Simulation summary

r2SCAN meta-GGA gives AgPdSr2 (P4/mmm) a mass per unit volume of 5.852 g/cm3, a ⟨dNN⟩ of 3.267 angstrom, a unit cell dimension a of 3.803 angstrom, a lattice parameter c of 7.641 angstrom and a min. NN distance for Pd of 3.234 angstrom.
DFT-LDA predicts that Cd4HgSTe4 (R3m) has a heat of formation of -0.4 eV atom⁻¹.
r²SCAN+D3(BJ) gives IrSe4Sn (P2/m) a mean density of states in a window of roughly ±0.2 eV centred on EF of 0.387 states/eV per atom, a Hill shear modulus of 30.45 GPa, a Hill Young's modulus EH of 77.50 GPa, a VRH Poisson's ratio of 0.272, a speed of sound (longitudinal, polycrystalline) of 3.527 km s⁻¹ and a shear sound speed (polycrystalline) of 1.973 km s⁻¹.
vdW-DF2 gives Al8TaTi3 (Cm) a mean density of states in a window of roughly ±0.4 eV centred on EF of 0.439 states/eV per atom.
DFT (PBEsol) gives AgCsSe (Cmcm) a Hill shear modulus of 5.87 GPa, a Hill Young's modulus EH of 15.51 GPa, a VRH Poisson's ratio of 0.321, a speed of sound (longitudinal, polycrystalline) of 2.210 km s⁻¹ and a shear sound speed (polycrystalline) of 1.134 km s⁻¹.
PBEsol+D3(BJ) gives AuGaO2 (P63/mmc) (in the unit cell of AgGaO2) a mean density of states in a window of roughly ±0.2 eV centred on EF of 0.097 states/eV per atom.
PBEsol+DMFT predicts that ScNbCoZn (P4mm) has a highest long-lived on-site d-electron moment in the paramagnetic (PM) phase of 0.450 μB, a maximum instantaneous local moment of a d shell of 1.786 μB and a mass enhancement factor of 1.467.
r2SCAN meta-GGA predicts that Mg3CoO6 (R-3) has a volume of 10 Å^3/atom.
HSE06+D3 gives Kr (Fm-3m) (at 2 GPa) (remark: doubtful) a harmonic mean of the directional hole effective masses of 1.416 mₑ.
HSE06 hybrid DFT gives Cd2SSe3Sn (Cm) (Cm-type order, 67% pairs of dissimilar atoms) a mass per unit volume of 4.912 g/cm3 and a ⟨dNN⟩ of 2.506 angstrom.
r2SCAN meta-GGA predicts that La4OPb2 (I4/mmm) (uniaxially strained by -3.6% along [100], zero transverse strain) has a ⟨dNN⟩ of 2.865 angstrom, a shortest La nearest-neighbour distance of 2.344 angstrom and a longest La–neighbour distance in the first coordination sphere of 4.001 angstrom.
HSE06 hybrid DFT gives FeMn3Pt3 (P1) a theoretical electronic band gap of 0.0 eV.
r2SCAN meta-GGA gives F6MoZn (R-3) an onset of the high-absorption region (α ≥ 10/μm) of 5.008 eV, a R at 589 nm of 5.840 %, a refractive index at 589 nm of 1.637, an extinction coefficient κ (λ = 589 nm) of 0.000, a refractive index at 193 nm of 1.507 and an extinction coefficient κ (λ = 193 nm) of 0.416.
r²SCAN+SOC predicts that Mg6Mo (Fm-3m) has a mean density of states in a window of roughly ±0.2 eV centred on EF of 0.959 states/eV per atom.
DFT (PBEsol) gives Sc5CuSe6S2 (R3m) (-0.5% biaxial strain in the (0001) plane) a theoretical minimum vertical band gap of 0.790 eV.
MACE-MPA-0 (machine-learned potential) gives Co6Ga2Al (C2/m) a heat of formation of -0.1 eV atom⁻¹.
PET-MAD-S 1.6 (machine-learned potential) predicts that In6Se5 (C2/m) (remark: without LO-TO splitting) has a highest Γ-point phonon frequency of 147 1/cm.
r²SCAN+D3(BJ) predicts that ZrSe3 (P21/m) (+2% biaxial strain in the (001) plane) has a longest Zr–neighbour distance in the first coordination sphere of 2.929 angstrom and an out-of-plane strain normal to (001) of -1.107 %.
HSE06 hybrid DFT gives BiLa (P4/mmm) a theoretical electronic band gap of 0.0 eV. Experiment gives BiLa (NaCl type, Fm-3m) a band gap of 0 eV (a metal, no gap).
DFT (PBEsol) predicts that V2RhPd (P4/mmm) has a θD from elastic constants of 471.9 K.
DFT (PBEsol) predicts that AgAl2Se4 (P-42m) has a minimum optical phonon frequency ω_min at the Γ point (imaginary modes negative) of 57.80 1/cm.
PBEsol+D3(BJ) predicts that AlGa7Se5Te3 (P3m1) (pressurized to 4 GPa) has a theoretical minimum vertical band gap of 0.608 eV.
r2SCAN meta-GGA gives Au6In2SbSn (P-6m2) a mass per unit volume of 12.46 g/cm3, a ⟨dNN⟩ of 2.742 angstrom, a unit cell dimension a of 4.743 angstrom, a lattice parameter c of 11.30 angstrom and a mean distance d_avg of the 11 nearest atoms from the Au site of 3.014 angstrom.
GLLB-SC gives F2Hf2NbO8V (Cm) (pressurized to 2 GPa) a theoretical electronic band gap of 5.0 eV.
r²SCAN+D3(BJ) predicts that C6H3I3 (P212121) (pressurized to 1.5 GPa) has a harmonic mean of the directional hole effective masses of 1.287 mₑ.
rVV10 predicts that CS2 (Cmce) (pressurized to 3 GPa) has a theoretical electronic band gap of 2.1 eV.
LDA (VWN) predicts that Pb2Y (I41/amd) has a mean density of states in a window of roughly ±0.2 eV centred on EF of 0.729 states/eV per atom.
BLYP gives SiC2N4 (Pn-3m) a volume of 21 Å^3/atom.
PET-OMat-S (machine-learned potential) predicts that MgS2Sn (Pmmm) has a volume of 22 Å^3/atom.
r2SCAN meta-GGA gives Pb4Se2SnTe3 (Imm2) ((010) in-plane biaxial strain of +1.5%) a volume of 33 Å^3/atom.
rVV10 gives C4H4As8 (P21/c) a volume of 19 Å^3/atom.
r2SCAN meta-GGA gives AsHfPTi (P63mc) a heat of formation of -1.3 eV atom⁻¹.